Cu3Sn2Pb [R32, rhombohedral] by DFT (r2SCAN) => D(E) averaged from about 0.4 eV below to about 0.4 eV above E_F 0.339 states/eV per atom
Nb3CrC4 [Pm-3m] by DFT (PBEsol) => atomic volume 10.6 Å^3/atom
Au2Cu2SnSb [I4mm, tetragonal], +2% (001) biaxial strain by DFT (LDA) => D(E) averaged from about 0.2 eV below to about 0.2 eV above E_F 0.296 states/eV per atom
SrCa3O4 [Pm-3m, cubic], +1% (001) biaxial strain by r2SCAN+D3(BJ)-ATM => calculated band gap 3.81 eV
Cd2Hg2SSe3 [P3m1, trigonal] by mTASK => average electron effective mass 0.08 m₀
SrPbHf2O6 [Imm2, orthorhombic] by DFT (PBEsol) => bulk modulus B_0 165 GPa
Ag4SiGeS6 [Cm, monoclinic] by MACE-MPA-0 (machine-learned potential) => formation energy -0.27 eV atom⁻¹
NaIF6 [R-3] by r2SCAN-L => formation energy -1.90 eV atom⁻¹
galena (PbS) [Fm-3m, cubic], +2% (111) biaxial strain by DFT (PBEsol) => total energy per atom referenced to zero strain 5.139 meV atom⁻¹, direction-averaged in-plane stress σ_ip (positive for tension) 1.538 GPa
LiNbRhIn [F-43m, cubic] by DFT (PBEsol) => elastic modulus C44 95.38 GPa, isotropic Poisson ratio (VRH) 0.298, longitudinal sound speed in the polycrystalline material 5.389 km/s, isotropic aggregate V_S 2.893 km/s, Debye temperature Θ_D from the average sound velocity 386.8 K
Cu2In2SO3 [Cm, monoclinic] by DFT (PBEsol) => calculated min. direct gap 0.422 eV
chalcopyrite CuBSe2 by DFT (r2SCAN) => arithmetic mean of the Voigt and Reuss shear moduli 54.38 GPa, VRH Young's modulus 137.7 GPa, elastic modulus C11 151.2 GPa, elastic modulus C12 69.37 GPa, elastic modulus C13 75.15 GPa, elastic modulus C33 139.7 GPa
Ti2GeO [R3m] by WC => atomic volume 12.6 Å^3/atom
Lu3O4Br [P4/mmm, tetragonal] by r2SCAN+D4 => harmonic average of the effective mass of holes over crystal directions 1.179 m₀
MoRuGe [P-6m2, hexagonal] by DFT (PBEsol) => lowest zone-center optical phonon frequency (negative if imaginary) 99.31 cm^-1, ρ_ph(300 K) in the ab plane 13.09 μΩ-cm, phonon-limited resistivity along the c axis at 300 K 14.57 μΩ-cm, dimensionless electron–phonon coupling λ_el-ph 0.277, electronic mean free path at T = 300 K 10.80 nm
Sr6Ag3AlSn2 [C2, monoclinic] by DFT (PBEsol) => D(E) averaged from about 0.4 eV below to about 0.4 eV above E_F 0.703 states/eV per atom, highest zone-center phonon frequency of the computed cell 221.8 cm^-1, ΔE_mix vs. Amm2 Sr2AgAl and Amm2 Sr2AgSn -3.856 meV atom⁻¹
Nb2Mo3 [C2/m] by DFT (PBEsol) => D(E) averaged from about 0.2 eV below to about 0.2 eV above E_F 0.559 states/eV per atom, arithmetic mean of the Voigt and Reuss shear moduli 95.77 GPa, VRH Young's modulus 253.7 GPa, isotropic Poisson ratio (VRH) 0.324, longitudinal sound speed in the polycrystalline material 6.139 km/s, isotropic aggregate V_S 3.130 km/s
PtAl3 [Pm-3m] by mBEEF => atomic volume 14.7 Å^3/atom
TiAgAl3 [P3m1, trigonal] by r2SCAN-L => atomic volume 18.1 Å^3/atom
Hf3CN2 [I4/mmm, tetragonal] by DFT (r2SCAN) => bulk modulus B_0 277 GPa
In2Al2AsP3 [P3m1] by PBEsol+SOC => lowest zone-center optical phonon frequency (negative if imaginary) 41.58 cm^-1
Sn2PbSiO8 [C2/m, monoclinic] by DD-r2SCANH => calculated min. direct gap 2.823 eV
W2Ta3 [C2/m, monoclinic] by DFT (r2SCAN) => mass density 17.76 g/cm³, avg. NN distance r_NN 2.773 Å, lattice constant a 13.36 Å, lattice parameter b 4.544 Å, cell parameter along the c axis 2.837 Å, β (conventional cell) 98.64 deg
La2PdIrGa4 [Amm2] by DFT (PBEsol) => Debye temperature Θ_D from the average sound velocity 183.6 K
CSi5 [Cmc21, orthorhombic] by DFT (r2SCAN) => formation energy 0.29 eV atom⁻¹
BaAg2Te2 [P-3m1, trigonal] by DFT (r2SCAN) => formation energy -0.90 eV atom⁻¹
NbOsP [F-43m, cubic] by revTPSS => formation energy -0.26 eV atom⁻¹
Hf2CrN [R-3m, rhombohedral] by DFT (PBEsol) => calculated band gap 0.00 eV
InB4PAs4 [I-4, tetragonal] by PET-OMAD-S (machine-learned potential) => arithmetic mean of the Voigt and Reuss shear moduli 81.33 GPa, VRH Young's modulus 197.8 GPa, elastic modulus C11 205.6 GPa, elastic modulus C12 63.30 GPa, elastic modulus C13 75.65 GPa, elastic modulus C33 206.2 GPa
LuScInF7 [Amm2, orthorhombic] by DFT (r2SCAN) (remark: doubtful: the cell and its end members may not have kept one structure) => ΔE_mix vs. Cmmm Sc2InF7 and Cmmm Lu2InF7 7.928 meV atom⁻¹
YCo2Zn [R3m, rhombohedral] by DFT (r2SCAN) (remark: doubtful) => lowest zone-center optical phonon frequency (negative if imaginary) 106.2 cm^-1
Ge2SiC [P-4m2], at 6 GPa by TPSS => D(E) averaged from about 0.2 eV below to about 0.2 eV above E_F 0.060 states/eV per atom